First-principles data

CuAlSnF7 (space group P1)
functional: r2SCAN+rVV10
heat of formation: -2.8 eV per atom